DFT results

Task: estimate the transition-state theory on r2SCAN+rVV10 (no better than guessing on published processes) result for the initial uptake of bis(ethylcyclopentadienyl)ruthenium with no inhibitor on bare tetragonal W2N(001), of the β-Mo2N type versus methylated amorphous SiO2 (a model of SiOCH), with 2.8 Si-CH3 and 1.4 OH per nm² (precursor partial pressure 10 Pa) (remark: this method missed its lab check on sticking probabilities; first steps on ideal surfaces, not a film's selectivity; one patch of a glass that a learned potential made; the slab has a lower form; the slab may have a lower form; this approach missed its lab check on selectivity; uptake on SiOCH may be too high; uptake on W2N(001) may be too high).
Answer: orders of magnitude in uptake-rate ratio, W2N(001) over SiOCH, at 250 °C 18.6 and orders of magnitude in uptake-rate ratio, W2N(001) over SiOCH, at 350 °C 15.6